Computed values

La3AgAl3Si2 [P-62m] by r²SCAN → field gradient Vzz (La) 6.03 ×10²¹ V/m², field gradient's asymmetry (La) 0.00, quadrupole coupling size (La) 30.0 MHz, highest NQR line (La) 6.43 MHz, field gradient Vzz (Ag) -3.05 ×10²¹ V/m², field gradient's asymmetry (Ag) 0.00
V4InSnC2 [P-6m2] by r²SCAN → field gradient Vzz (In) -20.4 ×10²¹ V/m², field gradient's asymmetry (In) 0.02, quadrupole coupling size (In) 381 MHz, highest NQR line (In) 63.5 MHz, field gradient Vzz (Sn) -26.4 ×10²¹ V/m², field gradient's asymmetry (Sn) 0.02